We ran r²SCAN+rVV10 on a free-standing Hf₀.₅Zr₀.₅O₂ slab (parent phase: non-polar orthorhombic Pbcn, orientation: (111), cation layers: 5) (hkl relative to a 4.9 Å × 5.7 Å × 5.2 Å cell, alternating Hf and Zr cation planes, unpassivated) (remark: not checked against measurements; it may have no barrier to the lower form; only metastable) and found that its mean cation–O bond length for 2-coordinate O on the lower-vacuum-level side is 1.99 Å, its mean Bader charge on O atoms coordinated by 2 cations on the lower-vacuum-level face is -1.27 e, its mean cation–O bond length for 3-coordinate O on the lower-vacuum-level side is 2.13 Å and its mean Bader charge on O atoms coordinated by 3 cations on the lower-vacuum-level face is -1.35 e.

When F⁻-induced V–O bond scission in the V₂O₅ model cluster VO(OH)₂-OVO(OH)₂ in water (1 M etchant, 3 more waters treated explicitly, bond from the metal to the incoming group forms first) is calculated with ωB97M-V/SMD//B3LYP-D4 (remark: this method missed its lab check; in ωB97M-V/SMD it lies below a neighboring minimum, so is no barrier from that side; includes the metal's uptake of water; the metal may hold too few waters; forms with a further bridge, which can be much lower, were left out), the free energy of the second transition state (2 hydrogen transfers) with respect to the isolated reactants at 25 °C is 3.0 kJ mol⁻¹.

When Pd_1 on clean GaN(101̄0) is calculated with rev-vdW-DF2 (remark: the same calculation in r2SCAN+rVV10 missed its lab check on barriers), the E_d (hopping, easiest direction) is 0.477 eV and the adatom migration barrier for hopping in the second most favorable direction is 0.732 eV.

When gaseous LaCl2Br⁻ (doublet, anion of: bromodichlorolanthanum) is calculated with ωB97X-D3(BJ), the net atomic charge of lanthanum in the Hirshfeld scheme is 0.25 e, the Hirshfeld charge on each Cl atom is -0.42 e, the net atomic charge of bromine in the Hirshfeld scheme is -0.41 e, the Hirshfeld spin density on La is 0.95, the Hirshfeld N_α − N_β for each Cl atom is 0.02 and the Hirshfeld spin density on Br is 0.02.

When B solute at the Σ9 (114)[11̄0] STGB in bcc W (solute coverage 1.17 atoms/nm²) is calculated with DFT (PBEsol) (remark: the same calculation in r2SCAN missed its lab check), the solute segregation energy from its most stable site in bulk W to the most favourable segregation site (negative for exothermic segregation) is -4.15 eV.

When SnO₂ (P42/mnm) with a substitutional hydrogen concentration of 1.1×10²¹ cm⁻³ (2.08% of the oxygen positions) (neutral dopants on a regular lattice, r2SCAN cell of the dopant-free crystal, SOC off) is calculated with HSE06 on r²SCAN geometries (remark: this method missed its lab check), the electron optical mass parallel to c for the rigid-band host at equal carrier concentration is 0.338 m₀ and the Drude effective mass transverse to the c axis of the dopant-free host with the same number of electrons in rigid bands is 0.416 m₀.

When the removal of one surface atom as IrH(g) on initially bare Ir(111), after adsorbing 3.9 H per nm² (0.76 nm² cell) is calculated with r²SCAN+rVV10 (remark: not checked against measurements; an upper bound), the removal energy at the easiest site found, with any ligands taken from the surface is 8.94 eV.

When a pair of neutral He and Y atoms in vacuum (lowest-energy state found, μ > 0 for Y(δ+) polarity) is calculated with scalar-relativistic r²SCAN, the electric dipole moment μ(r = 0.3 Å) is 0.28 D, the electric dipole moment μ(r = 0.35 Å) is 0.16 D, the electric dipole moment μ(r = 0.4 Å) is 0.04 D, the electric dipole moment μ(r = 0.45 Å) is 0.09 D, the electric dipole moment μ(r = 0.5 Å) is 0.26 D and the electric dipole moment μ(r = 0.6 Å) is 0.75 D.